Calculated properties

Q: What does PBEsol give for Ni on a lattice site (NiAg) in hcp metallic silver (P6_3/mmc, no. 194) (1 out of 36)?
A: The near-Fermi-level density of states (DOS, window half-width ≈ 0.4 eV) is 0.351 states/eV per atom.

Q: What does HSE06 give for substitutional S on the Br site (SBr) in orthorhombic KSrBrI2 (Cmcm, no. 63) (x_S = 16.7%)?
A: The length of lattice vector a is 4.770 Å, the length of lattice vector b is 15.61 Å, the lattice parameter c is 11.22 Å, the average distance from the impurity site to the 4 nearest atoms is 3.193 Å and the relative change in volume per atom is -0.197 %.

Task: estimate the PBEsol result for substitutional Bi on the Se site (BiSe) in tetragonal FrLiHgSe2 (francium lithium mercury selenide) (I-4m2, no. 119) (1 out of 10).
Answer: net spin magnetization integrated over the cell 1 μB and maximum site-projected spin moment 0.314 μB

Task: estimate the HSE06 result for monoclinic YMoN3 (yttrium molybdenum nitride) (C2/c, no. 15).
Answer: computed electronic band gap 2.99 eV

Q: What does r²SCAN give for orthorhombic Pt6Cu5Al intermetallic (Cmmm, no. 65)?
A: The length of lattice vector a is 3.952 Å, the length of lattice vector b is 11.82 Å, the lattice parameter c is 6.959 Å, the ρ is 15.48 g/cm^3, the mean nearest-neighbor separation is 2.600 Å and the closest atom–atom distance is 2.589 Å.

Task: estimate the BEEF-vdW result for rhombohedral ordered Si0.25Ge8.75C (R3m, no. 160).
Answer: near-Fermi-level density of states (DOS, window half-width ≈ 0.4 eV) 0.082 states/eV per atom

Q: What does r²SCAN give for substitutional Li on the Ag site (LiAg) in rhombohedral PtAgCu5Al intermetallic (R3m, no. 160) (1 out of 4)?
A: The length of lattice vector a is 4.154 Å, the lattice parameter c is 20.71 Å, the average distance from the impurity site to the 14 nearest atoms is 2.728 Å and the relative change in volume per atom is -1.136 %.

Task: estimate the HSE12s result for a neutral Ta monovacancy (VTa) in tetragonal TaCoAl5 intermetallic (P4/mmm, no. 123) (calculated in a cell of 28 atoms).
Answer: near-Fermi-level density of states (DOS, window half-width ≈ 0.4 eV) 0.293 states/eV per atom

Q: What does PBEsol give for tetragonal NaAgGaAlO4 (I-4, no. 82)?
A: The mean electronic dielectric constant ε∞ is 3.702 and the zero-frequency electronic refractive index (directional average) is 1.924.

Q: What does PET-MAD-S 1.6 (machine-learned potential) give for substitutional Pd on the Cu site (PdCu) (next to 4 Cu, 2 Fe and 8 Hf) in orthorhombic Hf4FeCu3 intermetallic (Pmmm, no. 47) (1 out of 12)?
A: The substitution energy E_sub is -0.84 eV.

Task: estimate the PBEsol result for hexagonal Ir3Co11 intermetallic (P-6m2, no. 187).
Answer: c13 135.7 GPa, c33 439.9 GPa, c44 107.0 GPa, maximum site-projected spin moment 1.678 μB and ν_VRH 0.286

Task: estimate the HISS result for the (110) surface of Ca4Au5In (P4/mmm) (7.6 Å film) (remark: doubtful: it includes the strain energy of another functional's geometry).
Answer: surface energy per unit area 0.58 J/m2

Q: What does HSE12s give for β-CsBiS2(001) surface (3.6 Å thick film)?
A: The electron affinity is 2.01 eV.

Task: estimate the HSE06 result for the (010) facet of orthorhombic TiCo intermetallic (Pnma, no. 62) (8.1 Å thick film).
Answer: near-Fermi-level density of states (DOS, window half-width ≈ 0.2 eV) 0.404 states/eV per atom

Q: What does HSE06 give for trigonal CsRbMgFeH6 (P3m1, no. 156)?
A: The incompressibility is 23 GPa.

Q: What does r2SCAN+SOC give for a neutral Zn monovacancy (VZn) in tetragonal Sr2AgZn intermetallic (P4/mmm, no. 123) (calculated in a cell of 32 atoms)?
A: The near-Fermi-level density of states (DOS, window half-width ≈ 0.4 eV) is 0.743 states/eV per atom.